Calculated properties

Calculations on O⁻ formation from gaseous CrO2 by electron-induced ion-pair dissociation, leaving CrO⁺ with CCSD(T)//ωB97X-D3(BJ) (remark: not checked against measurements; some of this molecule's thresholds have a large triples correction; spin-contaminated) yield a 0 K thermochemical limit for the reaction of 12.30 eV.
With B2GP-PLYP-D3(BJ)//ωB97X-D3(BJ), we obtain for the reaction CH2ClI(g) + e⁻ → CH2I(g) + Cl⁻(g) (remark: not checked against measurements) a 0 K thermochemical limit for the reaction of -0.23 eV.
With r2SCAN-D4//ωB97X-D3(BJ), we obtain for the BBrI⁻ + Br dissociation channel of electron attachment to an isolated BBr2I molecule (remark: not checked against measurements) a 0 K thermochemical limit for the reaction of 2.54 eV.
With r2SCAN-D4//ωB97X-D3(BJ), we obtain for the ionizing electron–MoBr(CO) collision in the gas phase that yields the MoBr cation, a neutral CO fragment and 2 free electrons (remark: not checked against measurements) a 0 K thermochemical limit for the reaction of 9.88 eV.
Calculations on the gas-phase dissociative electron attachment e⁻ + SeCl(NMe2) → SeCl + NMe2⁻ with B2GP-PLYP-D3(BJ)//ωB97X-D3(BJ) (remark: not checked against measurements) yield a 0 K thermochemical limit for the reaction of 1.90 eV.
Calculations on the gas-phase dissociative ionization e⁻ + AlBr3(OMe2) → AlBr2(OMe2) + Br⁺ + 2 e⁻ with r2SCAN-D4//ωB97X-D3(BJ) (remark: not checked against measurements) yield a 0 K thermochemical limit for the reaction of 16.27 eV.
Calculations on the gas-phase ion-pair formation e⁻ + La(iPr-fmd)2 → La(iPr-fmd)⁺ (rearranged) + iPr-fmd⁻ + e⁻ (iPr-fmd: N,N'-diisopropylformamidinato) with B2GP-PLYP-D3(BJ)//ωB97X-D3(BJ) (remark: not checked against measurements) yield a 0 K thermochemical limit for the reaction of 7.38 eV.
With PBE0-D3(BJ)//ωB97X-D3(BJ), we obtain for the gas-phase dissociative electron attachment e⁻ + AsMe2(NCO) → AsMe2⁻ + NCO (remark: not checked against measurements) a 0 K thermochemical limit for the reaction of 2.91 eV.